| Crystal | Symmetry | Case | Theory | Remark | Result |
|---|---|---|---|---|---|
| AlCoRhRu | P3m1, No. 156 | - | PBEsol | - | compression modulus 228 GPa |
| GaZnZr4 | P4/mcc, No. 124 | neutral zinc-on-zirconium antisite defect, 24-atom cell | TM | doubtful: the average over energy may be far from the value at the Fermi level itself, and can even change the other way | D(E) averaged from about 0.4 eV below to about 0.4 eV above EF 1.072 states/eV per atom |
| Cd6S4Se3Zn | R3m, No. 160 | neutral missing cadmium atom (site 4 of 6), 42-atom cell | HSE06 | doubtful: the moment doesn't fit the electron count, so bands are partly filled on this k-mesh | calculated maximum gap around the Fermi energy 1.400 eV; calculated energy separation between the highest filled and lowest empty states 0.000 eV; total magnetization of the cell 1 μ_B; largest local spin magnetic moment μ_spin 0.392 μ_B |
| Co4Cu3 | R-3m | (11-20) surface, 6.2 Å film | PET-OMat-S (machine-learned potential) | - | specific surface energy 2.14 J/m² |
| Zr2TiNbN4 | P4mm | (110) surface, 6.7 Å film | r2SCAN+SOC | doubtful | D(E) averaged from about 0.2 eV below to about 0.2 eV above EF 0.424 states/eV per atom |
| InSn3Ti12 | Pmmm, No. 47 | neutral missing titanium atom (site 1 of 5), 32-atom cell, from the pure elements | r2SCAN+SOC | - | ΔEf 1.72 eV |
| Li5CuO4 | P-1 | - | SevenNet-0 (machine-learned potential) | - | V/N 9.3 Å^3/atom |
| Ba5Ca4Sr4 | P-1, No. 2 | strontium-site yttrium, 1 in 8 | PBEsol | - | D(E) averaged from about 0.4 eV below to about 0.4 eV above EF 1.423 states/eV per atom |
| O4Sr5 | I4/m, No. 87 | (100) surface, 8.2 Å film | HISS+SOC | doubtful: so small a gap may close between the k-points | calculated bandgap 0.03 eV |
| Al2InN4Sc | Pmm2, No. 25 | neutral missing aluminum atom (site 1 of 2), 32-atom cell, from the pure elements | TM | doubtful: it includes the strain energy of another functional's geometry | ΔEf 7.30 eV |
| AgCNO | R-3, No. 148 | neutral missing oxygen atom, 24-atom cell | HSE06 | - | calculated maximum gap around the Fermi energy 4.080 eV; calculated energy separation between the highest filled and lowest empty states 4.080 eV |
| Ge2Ta3 | P4/mbm, No. 127 | (100) surface, 13.6 Å film | PBEsol | - | calculated bandgap 0.00 eV |